Simulation summary

PBEsol gives ScInGa4Al6N12 (P1) (remark: doubtful: it relaxed to a cell whose proportions differ from the given one's by over 8%) a formation energy of -1.08 eV per atom.
SevenNet-l3i5 (machine-learned potential) predicts that a two-dimensional (2D) nanosheet of ZnSiTe$_{3}$ (No. 160) (1-layer slab) (remark: doubtful: it includes the strain energy of another functional's geometry) has a formation energy of 0.00 eV per atom.